Computed values

| Formula | Symmetry | Theory | Result |
|---|---|---|---|
| Co1 Ni3 Se6 | R3 | DFT (r2SCAN) | magnetic moment on the cobalt atom 0.52 Bohr magnetons |
| Co1 Sc4 | I4<sub>1</sub>/amd | DFT (r2SCAN) | magnetic moment on the scandium atom 0.08 Bohr magnetons; magnetic moment on the cobalt atom -0.03 Bohr magnetons |
| Ag2 F8 Nb1 | C2/m | r²SCAN+rVV10 | magnetic moment on the silver atom 0.31 Bohr magnetons |
| Fe1 Mn2 Pt5 | Cmmm | DFT (r2SCAN) | magnetic moment on the manganese atom 4.03 Bohr magnetons; magnetic moment on the iron atom -3.47 Bohr magnetons |
| F4 O2 Pu1 Rb2 | C2/m | r²SCAN+U | magnetic moment on the plutonium atom 1.66 Bohr magnetons; magnetic moment on the oxygen atom -0.10 Bohr magnetons |
| Co3 La4 O12 Ru1 | P-1 | r²SCAN+U | magnetic moment on the ruthenium atom 1.58 Bohr magnetons |
| Co2CrGe | Fm-3m | DFT (r2SCAN) | magnetic moment on the cobalt atom 0.98 Bohr magnetons; magnetic moment on the chromium atom 2.16 Bohr magnetons; magnetic moment on the germanium atom -0.04 Bohr magnetons |
| Cd1 Gd4 Ru1 | F-43m | DFT (r2SCAN) | magnetic moment on the ruthenium atom -0.44 Bohr magnetons |
| NaGdW2O8 | I-4 | DFT (r2SCAN) | magnetic moment on the gadolinium atom 6.90 Bohr magnetons |
| Ba3 In1 O1 | Pm-3m | r²SCAN+rVV10 | magnetic moment on the indium atom 0.29 Bohr magnetons |
| Rb2 Sc1 Se4 U1 | P2/m | r²SCAN+rVV10 | magnetic moment on the scandium atom 0.09 Bohr magnetons; magnetic moment on the uranium atom 2.60 Bohr magnetons |
| Na2 Pu1 S4 U1 | P2/m | DFT (r2SCAN) | magnetic moment on the uranium atom 2.47 Bohr magnetons; magnetic moment on the plutonium atom 4.86 Bohr magnetons |
| Mn4 S8 Ti1 | R-3m | DFT (r2SCAN) | magnetic moment on the titanium atom 0.35 Bohr magnetons |
| cubic Laves phase GdRu<sub>2</sub> | - | DFT (r2SCAN) | magnetic moment on the gadolinium atom 7.25 Bohr magnetons; magnetic moment on the ruthenium atom -1.01 Bohr magnetons |
| Co1 Ge1 Np1 | P-1 | DFT (r2SCAN) | magnetic moment on the neptunium atom 3.59 Bohr magnetons; magnetic moment on the cobalt atom -1.44 Bohr magnetons; magnetic moment on the germanium atom -0.07 Bohr magnetons |
| CaScSb | I4/mmm | r²SCAN+rVV10 | magnetic moment on the scandium atom 0.50 Bohr magnetons |
| Ag4 Mg3 Zr1 | P4/mmm | DFT (r2SCAN) | magnetic moment on the zirconium atom 0.49 Bohr magnetons |
| Mo3Ni3C | Fd-3m | DFT (r2SCAN) | magnetic moment on the molybdenum atom 0.04 Bohr magnetons |
| Ni1 O6 Pt1 Y2 | P2<sub>1</sub>/c | r²SCAN+U | magnetic moment on the nickel atom 1.66 Bohr magnetons; magnetic moment on the platinum atom 0.05 Bohr magnetons |
| YZrGa | P4/nmm | DFT (r2SCAN) | magnetic moment on the zirconium atom 0.09 Bohr magnetons |
| Fe4 Mn1 Pd15 | P4/mmm | DFT (r2SCAN) | magnetic moment on the manganese atom 4.14 Bohr magnetons |
| Au1 C1 Y3 | Pnma | DFT (r2SCAN) | magnetic moment on the carbon atom -0.03 Bohr magnetons |
| Mn6CoRh | P4/mmm | DFT (r2SCAN) | magnetic moment on the cobalt atom 1.46 Bohr magnetons; magnetic moment on the rhodium atom 0.30 Bohr magnetons |
| Ca8NiN2 | C2/m | DFT (r2SCAN) | magnetic moment on the nickel atom 0.09 Bohr magnetons |